Simulation summary

LAK with a full core hole on r2SCAN geometries run on InGaZnO4 in a low-density amorphous state at 4.75 g/cm³, O atom (neighbours Zn at 1.90 Å (which has 3 O), In at 2.10 Å (5 O), In at 2.10 Å (6 O)), sample 6, generated by quenching, no defect introduced, smeared by 1 eV, energy axis anchored to the peak position measured for ZnO (remark: not checked against measurements; a learned potential made the glass) finished: oxygen K-edge photoabsorption cross section at peak 1 of 3 = 1.37 Mb, O K-edge XANES peak height (absolute cross section, 2nd of 3 peaks) = 0.54 Mb, O K-edge XANES peak cross-section (peak 3 of 3) = 0.50 Mb
LAK with a full core hole on r2SCAN geometries run on amorphous In-Ga oxide (In:Ga = 1:5), O atom (of a hydroxyl; neighbours Ga at 1.90 Å (which has 4 O), In at 2.27 Å (6 O), In at 2.35 Å (6 O); H at 0.972 Å; 0.97 Å from the defect) at interstitial H (charge +1; as a hydroxyl; nearest metals Ga at 2.3 Å, In at 2.6 Å, Ga at 2.7 Å, In at 2.9 Å and In at 2.9 Å), 1 eV broadening, energy scale calibrated to ZnO's measured peak (remark: not checked against measurements; a learned potential made the glass) finished: oxygen K-edge photoabsorption cross section at peak 1 of 3 = 1.36 Mb, O K-edge XANES peak height (absolute cross section, 2nd of 3 peaks) = 0.76 Mb, O K-edge XANES peak cross-section (peak 3 of 3) = 0.44 Mb